Computed values

When thionyl dichloride (P21/m, No. 11) is calculated with SevenNet-l3i5+D3(BJ) (machine-learned potential) (remark: without LO-TO splitting), the ω_max(Γ) is 1176 cm^-1.
When LiCd2Ti6C3 (Cm) is calculated with PET-OMat-S (machine-learned potential), the bulk modulus B is 97 GPa.